{"formula": "isolated neutral Ge–Y atom pair", "case": "lowest-energy electronic solution found, vs. two non-interacting atoms", "xc": "scalar-relativistic ωB97M-V", "remark": "not checked against measurements", "interaction energy (1.3 Å apart) [eV]": 43.46, "interaction energy (1.4 Å apart) [eV]": 28.51, "interaction energy (1.5 Å apart) [eV]": 18.55, "interaction energy (1.6 Å apart) [eV]": 11.88, "interaction energy (1.8 Å apart) [eV]": 4.255, "interaction energy (2 Å apart) [eV]": 0.694}
{"formula": "Si3N4(0001) (β phase, NH2: 6.0 nm⁻², NH: 6.0 nm⁻²)", "case": "C atom (in C4H12NSi; bonded to 3 H and C; one of 2 alike) of the adsorbed product of the step N-H* + SiH2(NEt2)2 → N-SiH2(NEt2)* + HNEt2, coverage 0.67 × 10¹⁴ cm⁻²", "xc": "PBEsol ΔSCF on r2SCAN+rVV10 geometries", "remark": "its lab check passed, but had no case like this; the product may have lower forms", "core-level C 1s binding energy (from the vacuum level of the adsorbate-free surface, calibrated to one measured line) [eV]": 289.30}
{"formula": "amorphous In-Zn oxide (In:Zn = 1:1)", "case": "Zn atom (neighbours O at 1.90, 1.94 and 2.00 Å; H at 1.69 Å; nearest metal Zn at 2.88 Å; 1.69 Å from the defect) at an O vacancy holding one H (charge +1; as H on metal; the missing O was bonded to 3 In and 1 Zn; nearest metals Zn at 1.9 Å, In at 2.2 Å, In at 2.6 Å, In at 2.7 Å and Zn at 2.7 Å)", "xc": "LAK ΔSCF on r2SCAN geometries", "remark": "not checked against measurements; a learned potential made the glass; without the cell's charged background, about 0.2 eV higher per unit of positive charge", "core-level Zn 2p binding-energy shift (relative to its element's mean in the defect-free film) [eV]": 0.27}
{"formula": "La/Al co-substituted Sr2TiO4 (Ruddlesden-Popper phase, 2 La replacing Sr and 2 Al replacing Ti in 4 f.u.)", "case": "lowest arrangement found, stress-free, space group Pmma", "xc": "DFT (PBEsol)", "remark": "not checked against measurements", "lowest zone-center optical phonon (28-atom cell, no LO-TO splitting) [cm-1]": 57, "highest zone-center optical phonon (28-atom cell, no LO-TO splitting) [cm-1]": 784}
{"formula": "(101)-oriented α-cristobalite SiO2 with a single-silanol surface concentration of 4.9 × 10¹⁴ cm⁻²", "case": "O atom (in C9H17HfN2O3; bonded to H and O; donating an H bond to O) of the adsorbed product of the step O-Hf(C5H5)(NMe2)2* + O3 → O-Hf(C5H5)(NMe2)(NMeCH2-OOOH)* (earlier: HfCp(NMe2)3 binds at O-H and loses NMe2 as HNMe2), coverage 0.61 × 10¹⁴ cm⁻²", "xc": "r2SCAN ΔSCF on r2SCAN+rVV10 geometries", "remark": "not checked against measurements; the product may have lower forms", "initial-state part of the O 1s shift (relative to O bonded to O in gaseous O3) [eV]": -1.19}
{"formula": "wurtzite-structure AlN with 33.3% of its cation sites occupied by Sc", "case": "(0001) epitaxial film, 0% biaxial strain, alloy modeled by one Al32Sc16N48 SQS", "xc": "HSE06 on r2SCAN+rVV10 geometries", "remark": "this method missed its lab check", "calculated band gap (counting any defect levels) [eV]": 4.6}
{"formula": "MeOH adsorbed on hydroxylated monoclinic HfO2(-111), with 2.3 terminal OH and 2.3 bridging OH per nm²", "case": "not dissociated, surface concentration 0.76E14 cm-2", "xc": "rev-vdW-DF2//r2SCAN+rVV10", "remark": "not checked against measurements", "adsorption energy (negative if bound) [eV]": -1.28}
{"formula": "CH2NH on Ni-terminated δ-Ni2Si(100), axes b < a < c", "xc": "optB88-vdW//rev-vdW-DF2", "remark": "the same calculation in rev-vdW-DF2 missed its lab check on binding energies", "harmonic free energy of adsorption at 10 Pa (200 °C) [eV]": -0.14, "harmonic free energy of adsorption at 10 Pa (300 °C) [eV]": 0.13, "harmonic free energy of adsorption at 10 Pa (400 °C) [eV]": 0.39}